Computed values

1. LaIr4Sn2GeSb9 [P1], temperature: 300, bands: hse06, carriers: electrons, doping: 19: perturbation theory (r2SCAN) clamped-ion permittivity ε∞ used for AMSET transport calculations 23.5